Computed values

[a collision-limit estimate on ωB97M-V//PBE0-D3(BJ)] gas-phase reaction Pt(iPr-fmd)2 → Pt(iPr-fmd) + iPr-fmd, iPr-fmd: N,N'-diisopropylformamidinato (remark: not checked against measurements): upper limit of log10 k∞ (k∞ in s⁻¹) at 200 °C = -26.4, upper limit of log10 k∞ (k∞ in s⁻¹) at 300 °C = -17.9, upper limit of log10 k∞ (k∞ in s⁻¹) at 400 °C = -12.0